First-principles data

ZnCuP₂O₇ (C2, monoclinic), neutral copper interstitial, calculated in a cell of 33 atoms by PBEsol+U => net spin moment of the cell 2 μB, largest spin moment on one atom 0.699 μB